Computed values

α-quartz SiO2 (P3_221), complex of Si-site Sn and a Si vacancy (Sn_Si–V_Si), in the q = 0 charge state / r²SCAN (remark: such values missed their lab check) / initial-state O 1s binding-energy shift from the perfect crystal (one atom 3.1 Å from the defect's centre) -0.57 eV / initial-state Si 2p binding-energy shift from the perfect crystal (one atom 3.3 Å from the defect's centre, the lower in value of 2 sorts there) -0.06 eV / initial-state Si 2p binding-energy shift from the perfect crystal (one atom 3.3 Å from the defect's centre, the higher in value of 2 sorts there) 0.45 eV / initial-state O 1s binding-energy shift from the perfect crystal (one atom 3.6 Å from the defect's centre, the 3rd highest in value of 3 sorts there) 0.14 eV / initial-state O 1s binding-energy shift from the perfect crystal (one atom 3.6 Å from the defect's centre, the 2nd highest in value of 3 sorts there) 0.20 eV / initial-state O 1s binding-energy shift from the perfect crystal (one atom 3.6 Å from the defect's centre, the highest in value of 3 sorts there) 0.27 eV
monoclinic HfO2 (P21/c), Zr on Hf's site next to interstitial O, charge 0, on the O site with 3 Hf at 2.04 to 2.14 Å / r²SCAN (remark: such values missed their lab check) / initial-state O 1s binding-energy shift from the perfect crystal (one atom 3.0 Å from the defect's centre) 0.08 eV / initial-state O 1s binding-energy shift from the perfect crystal (one atom 3.1 Å from the defect's centre, the lower in value of 2 sorts there) -0.08 eV / initial-state O 1s binding-energy shift from the perfect crystal (one atom 3.1 Å from the defect's centre, the higher in value of 2 sorts there) -0.02 eV / initial-state O 1s binding-energy shift from the perfect crystal (one atom 3.2 Å from the defect's centre) 0.07 eV / initial-state O 1s binding-energy shift from the perfect crystal (one atom 3.5 Å from the defect's centre, the 3rd highest in value of 3 sorts there) -0.10 eV / initial-state O 1s binding-energy shift from the perfect crystal (one atom 3.5 Å from the defect's centre, the 2nd highest in value of 3 sorts there) 0.02 eV
m-ZrO2, interstitial C (C_i), in the q = +2 charge state / r²SCAN (remark: such values missed their lab check) / initial-state O 1s binding-energy shift from the perfect crystal (one atom 1.3 Å from the defect's centre, the lower in value of 2 sorts there) 2.81 eV / initial-state O 1s binding-energy shift from the perfect crystal (one atom 1.3 Å from the defect's centre, the higher in value of 2 sorts there) 2.97 eV / initial-state O 1s binding-energy shift from the perfect crystal (one atom 2.4 Å from the defect's centre) 0.25 eV / initial-state O 1s binding-energy shift from the perfect crystal (one atom 2.5 Å from the defect's centre) 0.34 eV / initial-state O 1s binding-energy shift from the perfect crystal (one atom 2.6 Å from the defect's centre) 0.15 eV / initial-state O 1s binding-energy shift from the perfect crystal (one atom 2.7 Å from the defect's centre) 0.44 eV
ZrHfO4 (Pc), complex of O-site N and an O vacancy (N_O–V_O), polar orthorhombic phase, alternating Hf and Zr (001) planes, charge state +1, at the O site coordinated by 2 Hf (2.04–2.13 Å) and 1 Zr (2.17 Å) and the O site coordinated by 2 Hf (2.13–2.25 Å) and 2 Zr (2.13–2.26 Å) / r²SCAN (remark: such values missed their lab check) / initial-state O 1s binding-energy shift from the perfect crystal (one atom 3.3 Å from the defect's centre) 0.17 eV / initial-state O 1s binding-energy shift from the perfect crystal (one atom 3.6 Å from the defect's centre) 0.32 eV / initial-state O 1s binding-energy shift from the perfect crystal (one atom 3.7 Å from the defect's centre) 0.15 eV / initial-state O 1s binding-energy shift from the perfect crystal (one atom 3.9 Å from the defect's centre) 0.29 eV / initial-state O 1s binding-energy shift from the perfect crystal (one atom 5.3 Å from the defect's centre) 0.53 eV
ZnGaInO4 (P2/m), In on the Ga site (In_Ga), row-ordered Ga/Zn, charge state 0 / r²SCAN (remark: such values missed their lab check) / initial-state O 1s binding-energy shift from the perfect crystal (mean over 3 atoms 2.1 Å from the defect's centre, the lower in value of 2 sorts there) -0.05 eV / initial-state O 1s binding-energy shift from the perfect crystal (one atom 2.1 Å from the defect's centre, the higher in value of 2 sorts there) 0.11 eV / initial-state O 1s binding-energy shift from the perfect crystal (one atom 2.2 Å from the defect's centre) 0.09 eV / initial-state O 1s binding-energy shift from the perfect crystal (mean over 4 atoms 4.0 Å from the defect's centre) -0.11 eV / initial-state O 1s binding-energy shift from the perfect crystal (one atom 4.1 Å from the defect's centre) -0.09 eV
rutile SnO2 (P42/mnm), C on O's site, charge +2 / r²SCAN (remark: such values missed their lab check) / initial-state O 1s binding-energy shift from the perfect crystal (one atom 2.1 Å from the defect's centre, the lower in value of 2 sorts there) 0.52 eV / initial-state O 1s binding-energy shift from the perfect crystal (one atom 2.1 Å from the defect's centre, the higher in value of 2 sorts there) 2.14 eV / initial-state O 1s binding-energy shift from the perfect crystal (one atom 2.3 Å from the defect's centre) 0.10 eV / initial-state O 1s binding-energy shift from the perfect crystal (one atom 2.6 Å from the defect's centre, the lower in value of 2 sorts there) 0.70 eV / initial-state O 1s binding-energy shift from the perfect crystal (one atom 2.6 Å from the defect's centre, the higher in value of 2 sorts there) 2.58 eV / initial-state O 1s binding-energy shift from the perfect crystal (one atom 3.4 Å from the defect's centre) 0.79 eV
rutile TiO2 (P42/mnm), Zr on Ti's site, charge 0 / r²SCAN (remark: such values missed their lab check) / initial-state O 1s binding-energy shift from the perfect crystal (mean over 6 atoms 2.1 Å from the defect's centre) -0.12 eV / initial-state O 1s binding-energy shift from the perfect crystal (mean over 4 atoms 3.5 Å from the defect's centre) -0.02 eV / initial-state O 1s binding-energy shift from the perfect crystal (mean over 3 atoms 3.6 Å from the defect's centre) -0.05 eV
wurtzite ZnO, complex of O-site S and O-site S (S_O–S_O), in the q = +2 charge state / r²SCAN (remark: such values missed their lab check) / initial-state O 1s binding-energy shift from the perfect crystal (one atom 3.0 Å from the defect's centre, the lower in value of 2 sorts there) 0.65 eV / initial-state O 1s binding-energy shift from the perfect crystal (one atom 3.0 Å from the defect's centre, the higher in value of 2 sorts there) 0.72 eV / initial-state O 1s binding-energy shift from the perfect crystal (mean over 2 atoms 3.1 Å from the defect's centre) 0.95 eV / initial-state O 1s binding-energy shift from the perfect crystal (mean over 2 atoms 3.6 Å from the defect's centre) 0.68 eV / initial-state O 1s binding-energy shift from the perfect crystal (one atom 3.7 Å from the defect's centre) 0.77 eV
bixbyite In2O3 (Ia-3), C on O's site next to N on O's site, charge +3 / r²SCAN (remark: such values missed their lab check) / initial-state O 1s binding-energy shift from the perfect crystal (one atom 4.2 Å from the defect's centre, the lower in value of 2 sorts there) 1.13 eV / initial-state O 1s binding-energy shift from the perfect crystal (one atom 4.2 Å from the defect's centre, the higher in value of 2 sorts there) 1.26 eV / initial-state O 1s binding-energy shift from the perfect crystal (one atom 4.3 Å from the defect's centre) 1.07 eV
sapphire (Al2O3), complex of Al-site C and interstitial H (C_Al–H_i), in the q = +2 charge state / r²SCAN (remark: such values missed their lab check) / initial-state O 1s binding-energy shift from the perfect crystal (one atom 1.6 Å from the defect's centre) 0.48 eV / initial-state O 1s binding-energy shift from the perfect crystal (one atom 1.9 Å from the defect's centre, the lower in value of 2 sorts there) 0.44 eV / initial-state O 1s binding-energy shift from the perfect crystal (one atom 1.9 Å from the defect's centre, the higher in value of 2 sorts there) 3.32 eV / initial-state O 1s binding-energy shift from the perfect crystal (one atom 2.0 Å from the defect's centre) 3.31 eV / initial-state O 1s binding-energy shift from the perfect crystal (one atom 2.1 Å from the defect's centre) 3.32 eV / initial-state O 1s binding-energy shift from the perfect crystal (one atom 3.1 Å from the defect's centre, the lower in value of 2 sorts there) 0.39 eV
monoclinic Ga2O3, complex of Ga-site Al and interstitial O (Al_Ga–O_i), 0 charge state, on the gallium site coordinated by 6 O at 1.94 to 2.07 Å and the oxygen site coordinated by 3 Ga at 1.84 to 1.94 Å / r²SCAN (remark: such values missed their lab check) / initial-state O 1s binding-energy shift from the perfect crystal (one atom 2.9 Å from the defect's centre) -0.15 eV / initial-state O 1s binding-energy shift from the perfect crystal (one atom 3.1 Å from the defect's centre) 0.16 eV / initial-state O 1s binding-energy shift from the perfect crystal (one atom 3.3 Å from the defect's centre) -0.01 eV / initial-state O 1s binding-energy shift from the perfect crystal (one atom 3.7 Å from the defect's centre, the 3rd highest in value of 3 sorts there) -0.27 eV / initial-state O 1s binding-energy shift from the perfect crystal (one atom 3.7 Å from the defect's centre, the 2nd highest in value of 3 sorts there) -0.13 eV / initial-state O 1s binding-energy shift from the perfect crystal (one atom 3.7 Å from the defect's centre, the highest in value of 3 sorts there) 0.18 eV
rock-salt MgO, interstitial H (H_i), in the q = -1 charge state / r²SCAN (remark: such values missed their lab check) / initial-state O 1s binding-energy shift from the perfect crystal (mean over 4 atoms 2.1 Å from the defect's centre) -1.20 eV / initial-state O 1s binding-energy shift from the perfect crystal (mean over 7 atoms 3.5 Å from the defect's centre) -0.37 eV